Calculations on AlH5 [P2/m] with r²SCAN+rVV10 yield an EFG Vzz (Al) of -1.04 ×10²¹ V/m², an Al quadrupolar asymmetry parameter ηQ of 0.02, a magnitude of the Al quadrupole coupling constant of 3.70 MHz and a highest nuclear quadrupole resonance frequency of aluminum of 1.11 MHz.